formula & symmetry & system & method & ΔE vs. the undeformed cell [meV per atom] & uniaxial tensile stress (negative in compression) [GPa] \\
\hline
trigonal AlSCl & P3m1 & uniaxial strain ε = +0.5% along [1$\bar{1}$00] & rVV10 & 0.145 & 0.393 \\